Calculated properties

Crystal; Space group; Case; Functional; Remark; Result
ZB GaAs; -; complex formed by an As monovacancy and N replacing As, net spin 0 μB at charge +1 and 1 μB at charge 0; r2SCAN; "one charge is never the lowest (negative U); this method missed its lab check"; "(0/+) level relative to the valence band maximum 0.54 eV; donor ionization energy (0/+) 0.42 eV"
H interstitial in amorphous In-Ga-O (In:Ga = 1:1); -; mean over samples; HSE06 + transition-state theory with r2SCAN prefactors; "a learned potential made the glass; the activation energy is too high, to judge by measurements"; "trap-limited defect diffusivity at 100 °C as log10(D in cm²/s), E_F at the CBM, trapping in charge state -1 -19.6; trap-limited defect diffusivity at 200 °C as log10(D in cm²/s), E_F at the CBM, trapping in charge state -1 -15.7; trap-limited defect diffusivity at 300 °C as log10(D in cm²/s), E_F at the CBM, trapping in charge state -1 -13.1"
c-In₂O₃; -; Se replacing O, net spin 0 μB at charge +6 and 1 μB at charge +5; HISS; "it has rearranged away from the named sites; one charge is never the lowest (negative U); an unsure charge correction; one vibration describes it poorly; such values missed their lab check"; "Huang–Rhys factor in charge state +6, starting from the geometry of charge state +5 51; effective phonon frequency ħΩ for charge state +6 in the +6/+5 configuration coordinate diagram 57 meV; effective phonon frequency ħΩ for charge state +5 in the +6/+5 configuration coordinate diagram 31 meV"
the reaction O3* → O2* + O* on Ir(111) precovered with 1.9 hfac per nm²; -; 1.61 nm² cell, hfac: hexafluoroacetylacetonate; rev-vdW-DF2; "this method missed its lab check on clean surfaces' barriers; the layer rearranges into a higher form than its reference, and a lower one may exist; an adsorbed state may be short-lived; it may split as it lands; no saddle, as the path falls straight to the products; the top lies below the separated reactants or products"; top of the proposed energy profile, referenced to the adsorbed reactant -0.03 eV
aqueous NbO(OH)₂-ONbO(OH)₂ + F⁻ reaction (Nb–O cleavage, Nb₂O₅ cluster model); -; 3 further explicit waters, etchant at 1 mol/L, a path on which the metal first binds the new group; ωB97M-V/C-PCM//B3LYP-D4; "this method missed its lab check; the change with temperature is unreliable; rough, as its top isn't a saddle; the metal has fewer neighbors than in many solids, so may react far more easily than its film; the metal may hold too few waters; ωB97M-V's barriers on metals are below measured ones; forms with a further bridge, which can be much lower, were left out"; log10(k_Eyring/s⁻¹) per bond at 80 °C with 1 mol/L etchant 4.5
amorphous CaMgSi2O6; -; one triplet O2 molecule, at one cell's bottleneck, in a ring of 1 Ca, 5 Si and 6 O atoms, centred 1.24 Å from the nearest atom of the undisturbed glass, closest contact O to Ca 2.34 Å; transition-state theory on r2SCAN+rVV10; "not checked against measurements; a learned potential made the glass; bonds of the glass change; the search can miss sites where the gas takes an electron or reacts; a lower path may be missing; uncertain by an order of magnitude or more; a real film may be far more permeable"; "cell-specific log10 permeability (mol/(m s Pa), dilute gas, T = 25 °C) -55.8; cell-specific log10 permeability (mol/(m s Pa), dilute gas, T = 200 °C) -41.0; cell-specific log10 permeability (mol/(m s Pa), dilute gas, T = 400 °C) -33.5; cell-specific log10 permeability (mol/(m s Pa), dilute gas, T = 900 °C) -25.8"
Al(Me-amd)(CH₃CH(CH₂)CH₃)2 on the mixed Al/Ru termination of RuAl(110); -; Me-amd: N,N'-dimethylacetamidinate; rev-vdW-DF2; -; "Al–C bond distance in the adsorbate 2.02 angstrom; longest intra-adsorbate C-C bond length 1.54 angstrom; length of the longest C-H bond within the adsorbed species 1.15 angstrom; length of the longest C-N bond within the adsorbed species 1.48 angstrom; Al–N bond distance in the adsorbate 2.11 angstrom"
F/Si(100)-(2×1) with F-Si-Si-F dimers; -; etch step (*Si)2(*SiF)SiF + CF3(g) → (*Si)2SiF(CF3) + *SiF• (CF3• breaking the Si-Si dimer bond), 1.18 nm² cell; r2SCAN+rVV10; -; "Si-C distance at the transition state (a bond that the reaction forms) 2.55 Å; TS bond distance of the Si–Si bond cleaved in the reaction 2.50 angstrom; TS imag. freq. (lower limit) 204 cm⁻¹"
tetragonal (P42/nmc) Hf0.5Zr0.5O2 with Gd on 12.5% of the cation sites, Si on 6.25% of the cation sites and compensating vacancies on 3.12% of the O sites; -; stress-free, one quasi-random Hf13Zr13Gd4Si2O62 cell; r2SCAN+rVV10; "not checked against measurements; the tetragonal cell is distorted, and is tetragonal only on average"; "arithmetic mean of the Voigt and Reuss bulk moduli 208 GPa; Hill shear modulus, G_H 69 GPa"
MoOCl₄ adsorbed on Si-precovered Mo(321) with 5.4 Si atoms per nm²; -; 1.11 nm² cell; rev-vdW-DF2; "this method missed its lab check on clean surfaces; it may split as it lands"; "adsorption energy ΔE_ads (exothermic negative) -4.44 eV; change in adsorption energy relative to the clean surface (positive = weaker binding) 2.43 eV"
interstitial Sr in p-OSG (SiCOH), CH3/Si = 2/3; -; charge +2, mean over cells; r2SCAN; the glass is a bond-switching model; "Bader charge on the strontium (Sr) atom before migration 1.70 e; initial-state total magnetic moment for migration 0.0 Bohr magnetons; d_min(Sr–X), X = any atom, migration initial state 2.55 angstrom; elastic strain energy of the glass network at the start of migration 1.63 eV"
Ge; Fd-3m, #227; ordered alloy with Sn substituting for 1 of 16 Ge atoms, neutral Ge15Sn cell of symmetry R3m, in tension along [111], other stresses relaxed; HSE06 on r2SCAN geometries; on a coarse k-mesh that may miss the band edges; HOMO–LUMO gap at the maximum r2SCAN stress (zero if the dopant introduces carriers) 0.00 eV
bare bixbyite Y2O3(111); -; reaction YCl3* + N2H4(g) → YCl3(N2H4)* at a top Y atom (originally bonded to 5 O), 1.94 nm² cell; rev-vdW-DF2//r2SCAN+rVV10; "not checked against measurements; a state may be metastable"; ΔE_rxn for the ligand-uptake step -0.53 eV
adsorbate-free β-Si₃N₄(0001); -; "C atom (in C3H7O; bonded to 3 H and C; C-C 1.51 Å) of reacted iPrOH (split into C3H7O (on Si) and H (on N)), coverage 0.67 per nm²"; r2SCAN ΔSCF on r2SCAN+rVV10 geometries; "its lab check passed, but had no case like this; the surface is metastable, as it has a lower form; other products may be lower"; C 1s core-level binding energy (CLBE, from the surface's pre-adsorption vacuum level, aligned to one measured peak) 289.46 eV
MgF₂ (110); -; reaction Mg* + F* + H2O(g) → Mg(OH)* + HF(g) at a top Mg atom (originally bonded to 5 F), 1.58 nm² cell; rev-vdW-DF2//r2SCAN+rVV10; not checked against measurements; ΔE_rxn for the ligand-uptake step 0.55 eV
HfO₂:(Y,H) in the polar Pca2₁ phase, 6.25% cation-site Y and 3.12% anion-site H; -; stress-free, one quasi-random Hf30Y2O62H2 cell; PBEsol; -; "tr(ε^S)/3 (static, relative) 22.1; long-axis (a) static dielectric constant, strain-clamped 19.5; static dielectric constant along b at fixed strain 23.8; static relative permittivity ε_r along the polar c-axis at constant strain 22.8"
O vacancy with added N near the amorphous HfO₂/amorphous SiO₂ interface; -; 5.5 Å into the amorphous HfO2 from interface 1; HISS; "one site in one model; shallow levels aren't counted; the passivant doesn't stay bonded at the defect; the defect moves or rebonds away from this site; includes a wider rearrangement of the stack; a more oxidized form may be more stable"; "q(E_F = E_VBM), a-HfO₂ 5 e; q at E_F = E_CBM of amorphous HfO₂ -1 e"
Zn in place of one Cu atom 1.8 Å below the Cu(100) surface; -; -; rev-vdW-DF2; this method missed its lab check on pure metals; "E_sub (Zn replacing Cu, solid Zn and Cu as references) -0.20 eV; energy change on moving the impurity to this site from an equivalent site 5.4 Å below the surface 0.04 eV"
zinc-blende Si₀.₅Ge₀.₅; -; complex formed by P replacing Si and P replacing Ge, an ordered alloy, charge +1, spin 1/2, about C3v symmetry, nucleus: Ge with 4 Si at 2.40 Å, 5.98 Å from the atom with the most spin, mean of 3 alike; PBEsol on HSE06 geometries; the isotropic part lacks core polarization; "isotropic hyperfine coupling A_iso of the ⁷³Ge nucleus -10.5 MHz; ⁷³Ge anisotropic hf coupling A_aniso (A∥ = A_iso + 2A_aniso) -0.49 MHz"
C on Si's site near the interface of nitrided SiO2 on the polar faces of 4H-SiC; -; 6.4 Å into the 4H-SiC from interface 2, the C face, (000-1), of 4H-SiC against nitrided SiO2, at a site bonded to 4 C, Fermi level at the VBM of 4H-SiC, against graphite and Si; HSE06; "one site in one model; not checked against measurements"; ΔE_f, charge state 0 3.84 eV
ordered PbZr₀.₅Ti₀.₅O₃; R3m, #160; Au replacing Zr, with the pure elements as reservoirs; r2SCAN with HSE06 band edges; not checked against measurements; "defect formation energy E^f for a mid-gap Fermi level 9.94 eV; thermodynamically stable charge state at E_F = E_VBM + E_g/2 -3 e"
β-Ga₂O₃; C2/m, #12; Au replacing Ga, on the Ga site with 6 O neighbours at a mean 2.00 Å, net spin 0 μB at charge 0 and 1 μB at charge -1; r2SCAN + one-dimensional multiphonon theory with HSE06 coupling; "the host also self-traps holes; other routes probably dominate; such values missed their lab check badly, and real capture can be far faster"; direct MPE hole capture cross section at 300 K (initial charge -1) 2.5e-18 cm²
m-ZrO₂; -; complex formed by La replacing Zr and Cl replacing O, charge +1, spin 1/2, on the O site with 3 Zr at a mean 2.09 Å, about C1 symmetry, nucleus: O with 3 Zr at 2.03 to 2.18 Å, 2.65 Å from the atom with the most spin; r2SCAN on HSE06 geometries; this charge is never the stable one; "oxygen-17 quadrupole coupling constant (QCC) -0.91 MHz; atomic spin population (Voronoi partitioning) 0.056 electrons"
HfZrO4; Pc; Si on Hf's site next to W on Hf's site, polar orthorhombic phase, Hf and Zr in alternate (001) planes, charge +1, spin 1/2, about C1 symmetry, nucleus: O with 1 W at 2.04 Å, 2 Zr at 2.17 to 2.26 Å and 1 Hf at 2.30 Å, 2.04 Å from the atom with the most spin; HSE06; -; "oxygen-17 hyperfine interaction tensor eigenvalue closest to zero 5.30 MHz; intermediate-magnitude principal value of the ¹⁷O hyperfine tensor 6.38 MHz; largest-magnitude principal value of the ¹⁷O hyperfine tensor -10.6 MHz; core spin-polarisation contribution to A_iso(¹⁷O) 2.55 MHz"